Crystal	Case	Functional	Remark	H(products) − H(reactants) at 298 K [kJ mol⁻¹]
gas-phase abstraction Cu(Me-amd) + OH → Cu(CH3NC(CH3)NCH2) + H2O	Me-amd: N,N'-dimethylacetamidinate	PW6B95-D3(BJ)//ωB97X-D3(BJ)	the same calculation in ωB97M-V missed its lab check on transition metals' reaction enthalpies	-165.5